First-principles data

When the reaction Ru(acac)2(CO)2* + H* → Ru(acac)(CO)2* + Hacac* on Al-terminated RuAl(100) precovered with 11.2 H per nm² (1.61 nm² cell, Hacac: acetylacetone (enol), acac: acetylacetonate) is calculated with rev-vdW-DF2 (remark: the barrier may be too low, as DFT didn't follow the whole path; DFT didn't follow the whole path), the Ru-O bond length in the transition state (breaking bond) is 2.40 Å, the transition-state O–H distance for the bond being formed is 1.35 Å, the magnitude of the TS imaginary frequency with the slab atoms held fixed is 1502 cm⁻¹, the net Bader charge on the adsorbate in the activated complex is -3.28 e and the ΔZPE‡ (forward) is -0.07 eV.